Computed values

Formula  Space group  Case  Theory  Remark  Result
MnNiZnCd5  Amm2  -  DFT-PBEsol  -  average DOS within approximately ±0.4 eV of the Fermi level 0.468 states/eV per atom; spin polarization ratio near the Fermi energy -33.73 %; maximum site-projected spin moment 3.442 Bohr magnetons
TiRhAs (titanium rhodium arsenide)  F-43m, #216  (110) facet, film thickness 6.2 Å  DFT-HSE06  -  theoretical band gap 0.29 eV
intermetallic MgHf2Pd9  P4/mmm, #123  Mg_Hf^{0} center, simulation box of 24 atoms  TASK  -  average DOS within approximately ±0.4 eV of the Fermi level 0.600 states/eV per atom
ordered Ga0.6Al0.4P(100)  C2, #5  film thickness 8.6 Å  HISS  doubtful: it includes the strain energy of another functional's geometry  surface energy γ 1.54 J/m2
InGaAl4P2Sb4  Cm  -  MS-PBEl  -  orientationally averaged effective hole mass (harmonic average) 0.191 m_e; ΔE_mix vs. Imm2 GaAl2PSb2 and Imm2 InAl2PSb2 0.779 meV atom⁻¹
YGe2NbO6  Amm2  (010) surface, 6.2 Å film  r2SCAN+D3(BJ)-ATM  -  theoretical minimum direct energy gap 3.321 eV
ZnMoF6 (zinc molybdenum fluoride)  R-3, #148  (11-20) facet, film thickness 7.8 Å  DFT-PBEsol  -  surface energy γ 0.48 J/m2
Cs2Ga2As2O(110)  C2/m, #12  film thickness 7.6 Å  DFT-HSE06  -  theoretical band gap 1.93 eV
intermetallic Sc4ZrRh5(110)  P4/mmm, #123  film thickness 9.0 Å  DFT-r2SCAN  -  surface energy γ 1.70 J/m2
Pt2B (platinum boride)  P6_3/mmc, #194  Ni_Pt center, 1-in-16 replacement  DFT-PBEsol  -  substitution energy 0.08 eV
InGa7P5As3  Pm, #6  As_P^{0} center (site 3 of 5), simulation box of 32 atoms  DFT-r2SCAN  -  mean outward displacement of first-shell atoms from the defect site 0.052 Å; largest atomic shift in the host crystal 0.067 Å
Rh2In3  P-3m1  (0001) surface, 10.9 Å film  DFT-HSE06  -  theoretical band gap 0.00 eV
copper molybdate-III(100)  -  film thickness 13.9 Å  DFT-PBEsol  not the ground state; doubtful  work function Φ 5.04 eV
intermetallic LuAg4  I4/m, #87  -  DFT-r2SCAN  -  average DOS within approximately ±0.2 eV of the Fermi level 0.307 states/eV per atom
Ba2CdAsBi(110)  Cmc2_1, #36  film thickness 18.3 Å  DFT-HSE06  -  E_vac − E_VBM 2.82 eV
CdZnSi2As4  I-4, #82  -  PET-MAD-S 1.6+D3(BJ) (machine-learned potential)  -  Hill-averaged shear modulus G_H 39.32 GPa; Hill Young's modulus E_H 99.30 GPa; elastic constant C11 107.2 GPa; elastic constant C12 51.85 GPa; elastic constant C13 52.95 GPa; elastic constant C33 98.36 GPa
YB6  Pm-3m  (110) surface, 14.4 Å film  MACE-MPA-0 (machine-learned potential)  -  surface energy γ 2.13 J/m2
Rh4Ni3Ge (rhodium nickel germanide)  I4/mmm, #139  -  BEEF-vdW  doubtful  net magnetization 0.20 μB/atom
Sr3RhN3 (strontium rhodium nitride)  P6_3/m, #176  (0001) facet, film thickness 5.3 Å  DFT-r2SCAN  -  average DOS within approximately ±0.2 eV of the Fermi level 1.214 states/eV per atom
V2MoGe6 (vanadium molybdenum germanide)  C222, #21  -  r2SCAN+rVV10  -  average DOS within approximately ±0.4 eV of the Fermi level 0.454 states/eV per atom
GaAlNP  P3m1  -  DFT-PBEsol  -  E_f -0.41 eV/atom
Ti6Fe2CoIr3  I4mm  -  DFT-r2SCAN  -  E_f -0.67 eV/atom
Zr6Sn2Ge (zirconium tin germanide)  P-62m, #189  -  SevenNet-0 (machine-learned potential)  -  bulk modulus K 102 GPa
intermetallic U3Fe2PtGa3  P-6, #174  -  DFT (LDA)  -  net magnetization 0.21 μB/atom